| compound | symmetry | case | functional | remark | result |
|---|---|---|---|---|---|
| trigonal Ni₂Al₃ | P-3m1 | vacancy-assisted Au migration, occupying the Ni lattice site, associated with a missing Ni atom | DFT (r2SCAN) | - | transition-state gold magnetic moment 0 μ_B; V_rel (saddle point) 10.8 Å3; shortest Au–Al separation in the transition-state geometry 2.49 angstrom; shortest Au–Ni separation in the transition-state geometry 2.75 angstrom |
| amorphous 2:1:1 indium-gallium-zinc oxide | - | Ga atom (bonded to 4 O; 3.72 Å from the defect) at interstitial H (charge -1; as a hydroxyl; nearest metals Zn at 2.6 Å, In at 2.7 Å, In at 3.0 Å, In at 3.1 Å and In at 3.1 Å) | LAK on r2SCAN geometries | such values missed their lab check; a learned potential made the glass; metals trap two of the electrons, and in HSE06 such forms are almost never as stable as charge +1; includes a lasting rearrangement of the glass; the sign means little, as η is near 1 | ⁷¹Ga quadrupole coupling C_Q (eQV_zz/h) -10.7 MHz |
| an interstitial O2 molecule in amorphous In-Zn oxide (In:Zn = 1:2) | - | at a site beside a void where it rests at charge 0 as a triplet O2 molecule, with O bonded to Zn at 2.44 Å, and O bonded to Zn at 2.21 Å, Zn at 2.38 Å, Fermi level at the conduction band minimum, against O2 gas | HISS | a learned potential made the glass; not checked against measurements, and a related check on crystals missed; without dispersion; one site in one model | formation energy of the defect in the -1 charge state -0.15 eV; formation energy of the defect in the -2 charge state -0.66 eV |
| Si2N2O | Cmc21 | P on Si's site next to P on Si's site, charge +1, spin 1/2, about C1 symmetry, nucleus: P with 3 N at 1.66 to 1.67 Å, part of the defect and with the most spin | DD-PBE0 on HSE06 geometries | this charge is never the stable one | spin density integrated over the atom's Voronoi cell 0.477 electrons |
| OH-terminated amorphous SiO₂ (4.1 OH nm⁻²) | - | band of the Si-O stretch of O bonded to Hf and Si (mixed with the antisymmetric Hf-O stretch of O bonded to Hf and Si; the lower in wavenumber of 2 such; one mode per cell) at the reacting site after the step (O)2HfCl2* + H2O → (O)2HfCl(OH)* + HCl (earlier: HfCl4 binds at O-H and loses Cl as HCl, then the grafted group loses Cl as HCl to another O-H), lateral cell size 1.5 nm² | DFT (PBEsol) | one small patch, and a learned potential made the glass; the product may have lower forms | mean bond length ⟨r⟩ of the stretching bonds 1.608 angstrom |
| amorphous Ga-Zn oxide (Ga:Zn = 5:1) | - | Ga atom (bonded to 4 O; 3.48 Å from the defect) at an O vacancy with one H 3.9 Å away (charge +1; as H on metal; the missing O was bonded to 3 Ga; the metals nearest to the vacant site are Ga at 1.8 Å, Ga at 2.1 Å, Ga at 2.4 Å, Ga at 2.9 Å and Ga at 3.2 Å) | DFT (r2SCAN) | not checked against measurements; a learned potential made the glass; without the cell's charged background, about 0.2 eV higher per unit of positive charge; with the core hole its sign may differ | ΔEB(Ga 1s, initial state) with respect to the pristine-film Ga average 0.12 eV; initial-state gallium 1s core-electron binding energy minus that of the same atom without the defect 0.04 eV |
| HfO₂ (polar orthorhombic Pca2₁) doped with Sc on 6.25% of the cation sublattice and charge-balanced by vacancies on 1.56% of O sites | - | film orientation (111), 0% biaxial strain, single quasi-random Hf₃₀Sc₂O₆₃ supercell, lowest unconstrained path located for switching 32 formula units | DFT (PBEsol) | not checked against measurements | ΔEsw (switching barrier) 39.7 meV per formula unit |
| 4H-SiC(0001), with one OH on each top Si atom | - | ordered monolayer of the aminosilane C14H16F17NSi (O-H* + R-SiMe2(NMe2) → O-SiMe2R* + HNMe2, R = 1H,1H,2H,2H-perfluorodecyl), 1-molecule cell, 3.05 molecules/nm² | rev-vdW-DF2 | this kind of calculation missed its lab check; on the hexagonally stacked one of this polytype's two terraces; such changes were mostly too negative; the uncoated slab has two close forms, which differ in work function; the reference surface relaxed to a lower form | ΔΦ (vacuum level shift, no band bending) 0.96 eV |